| Formula | Functional | Remark | Result |
|---|---|---|---|
| Al0.89Zr0.11O1.131N0.283 glass | r2SCAN+rVV10 | a learned potential made the glass | density 3.471 g/cm³; Young's modulus 167 GPa; average number of nearest neighbors per cation 4.59; bond length averaged over all bonds 1.871 Å; formation energy relative to the pure elements -2.85 eV/atom |
| a-HfO2–TiO2–Ta2O5 (58.5 mol% HfO2, 39 mol% TiO2, 2.6 mol% Ta2O5) | r2SCAN+rVV10 | a learned potential made the glass | density 7.510 g/cm³; Young's modulus 146 GPa; average number of nearest neighbors per cation 6.24; bond length averaged over all bonds 2.048 Å; formation energy relative to the pure elements -3.52 eV/atom |
| a-GeO2–ZnO–BaO (79 mol% GeO2, 11 mol% ZnO, 10 mol% BaO) | r2SCAN+rVV10 | a learned potential made the glass | density 4.329 g/cm³; Young's modulus 54.6 GPa; average number of nearest neighbors per cation 4.61; bond length averaged over all bonds 1.982 Å; formation energy relative to the pure elements -1.85 eV/atom |
| a-La2O3–TiO2 (78.6 mol% La2O3, 21.4 mol% TiO2) | DFT-r2SCAN | a learned potential made the glass | static relative permittivity 26.7 |
| amorphous Sb59Te41 | r2SCAN+rVV10 | a learned potential made the glass | density 5.991 g/cm³; Young's modulus 23.8 GPa; mean coordination number ⟨r⟩ 2.77; bond length averaged over all bonds 2.898 Å; formation energy relative to the pure elements 0.0473 eV/atom |
| a-Ge27Sb10Te41Se22 (at.%) | r2SCAN with HSE06's shift | a learned potential made the glass; this method failed a lab check: Tauc gap, between like materials | calculated Tauc gap 0.753 eV |
| a-La2O3–HfO2–ZrO2 (24.2 mol% La2O3, 41 mol% HfO2, 34.8 mol% ZrO2) | DFT-r2SCAN | a learned potential made the glass | static relative permittivity 23.4 |
| a-Ge46Te54 (at.%) | r2SCAN+rVV10 | a learned potential made the glass | density 5.594 g/cm³; Young's modulus 28.9 GPa; mean coordination number ⟨r⟩ 2.96; formation energy relative to the pure elements 0.0601 eV/atom |
| a-SiO2–HfO2–ZrO2–Ta2O5 (53.5 mol% SiO2, 20.3 mol% HfO2, 19.3 mol% ZrO2, 7 mol% Ta2O5) | DFT-r2SCAN | a learned potential made the glass | static relative permittivity 9.22 |
| Ni37Pt23Nb20P20 metallic glass (at.%) | DFT-r2SCAN | a learned potential made the glass | density 11.11 g/cm³; mean coordination number ⟨r⟩ 11.4; bond length averaged over all bonds 2.639 Å; formation energy relative to the pure elements -0.467 eV/atom |
| a-SiO2-ZrO2 (molar ratio 87:13) | r2SCAN with HSE06's shift | a learned potential made the glass | calculated Tauc gap 6.39 eV; index of refraction (n) for 633 nm light 1.527 |
| amorphous Ge36As19S38.7Te6.3 | r2SCAN+D3 | a learned potential made the glass | energy of formation (E_form) -0.106 eV/atom |